With r2SCAN meta-GGA, we obtain for Se on the I site (Se_I) (site 2 of 3) in triclinic La6Ge3I5 (P-1) (1 in 10) a density of states within about 0.4 eV of the Fermi level of 0.196 states/eV per atom. Calculations on As on the N site (As_N) (6-fold site) in orthorhombic Sr2BN2F (Pnma) (1 in 16) with r²SCANh yield a calculated widest gap near the Fermi level of 3.382 eV and a calculated gap between filled and empty levels of 3.382 eV.